crystal, case, method, remark, result
amorphous SiO₂ film surface with an areal OH density of 4.1/nm², "reaction O-H* + Hf(NMe2)4 → O-Hf(NMe2)3* + HNMe2 (Hf(NMe2)4 = tetrakis(dimethylamido)hafnium) at a full inhibitor layer of methanesulfonic acid (bound by MeSO3H + OH* → CH3SO3* + H2O; 3.4 per nm²), less one molecule per cell,, A = 1.45 nm², P = 10 Pa", transition-state theory on HSE06-D3(BJ)//r²SCAN+rVV10, not checked against measurements; an unconfirmed saddle; one patch of a glass that a learned potential made; the slab has a lower form; with estimated vibrations, "lg(r_net / s⁻¹) per site, competing pathways excluded, T = 150 °C 1.4; lg(r_net / s⁻¹) per site, competing pathways excluded, T = 250 °C 0.0; lg(r_net / s⁻¹) per site, competing pathways excluded, T = 350 °C -0.9"
"Cu (111), bare", "reaction MoCl5 → MoCl4* + Cl* at a full inhibitor layer of acetic acid (bound by AcOH → C2H3O2* + ½ H2; 6.7 per nm²), A = 1.48 nm², P = 10 Pa", transition-state theory on rev-vdW-DF2//r²SCAN+rVV10, "not checked against measurements; the adsorbed precursor is ionized, so this holds only at about one per cell; the inhibitors move aside, over an unknown barrier; the product can fall back, so it assumes a further step that takes 1 s; with estimated vibrations", "lg(r_net / s⁻¹) per site, competing pathways excluded, T = 250 °C -7.5; lg(r_net / s⁻¹) per site, competing pathways excluded, T = 400 °C -8.9; lg(r_net / s⁻¹) per site, competing pathways excluded, T = 550 °C -9.7"
"W (110), bare", "reaction [C6H4N3]H* + HfCp(NMe2)3 → [C6H4N3]Hf(C5H5)(NMe2)2* + HNMe2 (HfCp(NMe2)3 = (cyclopentadienyl)tris(dimethylamido)hafnium) at a full inhibitor layer of benzotriazole (bound by benzotriazole → C6H5N3*; 2.0 per nm²), A = 1.48 nm², P = 10 Pa", transition-state theory on optB88-vdW//r²SCAN+rVV10, "not checked against measurements; a spectator ligand has slipped on or left its metal; from a constrained structure, not a true saddle; with estimated vibrations", "lg(r_net / s⁻¹) per site, competing pathways excluded, T = 150 °C -5.8; lg(r_net / s⁻¹) per site, competing pathways excluded, T = 250 °C -5.9; lg(r_net / s⁻¹) per site, competing pathways excluded, T = 350 °C -6.1"
bare TiN(100) surface, "reaction RuO4 → RuO3* + O* at a full inhibitor layer of ethanethiol (bound by EtSH → C2H5S* + ½ H2; 5.0 per nm²), A = 1.78 nm², P = 10 Pa", transition-state theory on optB88-vdW//r²SCAN+rVV10, "not checked against measurements; from a constrained structure, not a true saddle; other bonds change too; the adsorbed precursor is ionized, so this holds only at about one per cell; the inhibitors move aside, over an unknown barrier; with estimated vibrations", "lg(r_net / s⁻¹) per site, competing pathways excluded, T = 150 °C 4.3; lg(r_net / s⁻¹) per site, competing pathways excluded, T = 250 °C 4.3; lg(r_net / s⁻¹) per site, competing pathways excluded, T = 350 °C 4.2"